DFT (PBEsol) run on Sn2Cu in C2/m finished: λ = 0.607, mean free path of electrons at 300 K = 8.574 nm
DFT (PBEsol) run on RuV3 in Fm-3m finished: λ = 0.235, mean free path of electrons at 300 K = 12.59 nm
r2SCAN meta-GGA run on ZnRh2Hf in Pmmm, keeping the TaRh2Zn lattice finished: λ = 0.173, mean free path of electrons at 300 K = 20.52 nm
r2SCAN meta-GGA run on W2VHf in Cmmm finished: λ = 0.723, mean free path of electrons at 300 K = 4.896 nm
r2SCAN meta-GGA run on CuAl2 in P21/m finished: λ = 0.312, mean free path of electrons at 300 K = 17.29 nm
r2SCAN meta-GGA run on CoPtGeSi in Pmn21 finished: λ = 0.246, mean free path of electrons at 300 K = 10.09 nm
r2SCAN meta-GGA run on TaW2Ru in F-43m (remark: doubtful: two programs disagree under PBEsol) finished: λ = 0.799
DFT (PBEsol) run on ordered Hf1.5Zr0.5CN in Cmmm finished: λ = 0.418, mean free path of electrons at 300 K = 10.12 nm
DFT (PBEsol) run on ordered W0.625Mo0.375 in Im-3m, keeping the Ta5Mo3 lattice finished: λ = 0.357, mean free path of electrons at 300 K = 12.54 nm
DFT (PBEsol) run on Cu3Ti2 in C2/m, keeping the Ti2Pd3 lattice (remark: doubtful) finished: λ = 0.823, mean free path of electrons at 300 K = 1.261 nm
r2SCAN meta-GGA run on Al2AuY in Cmcm finished: λ = 0.234, mean free path of electrons at 300 K = 13.22 nm
DFT (PBEsol) run on rock-salt TiN in Fm-3m finished: λ = 0.671, mean free path of electrons at 300 K = 4.365 nm
r2SCAN meta-GGA run on OsO2 in Pa-3 finished: λ = 0.327, mean free path of electrons at 300 K = 7.994 nm
r2SCAN meta-GGA run on RhIrMoW in Pmmm finished: λ = 0.353, mean free path of electrons at 300 K = 12.57 nm
r2SCAN meta-GGA run on ordered Ta0.25Nb0.75Mo in Pmm2 finished: λ = 0.940, mean free path of electrons at 300 K = 1.978 nm
r2SCAN meta-GGA run on TiTaNbRh in F-43m, on the lattice of TiTaMoRh finished: λ = 0.413, mean free path of electrons at 300 K = 5.250 nm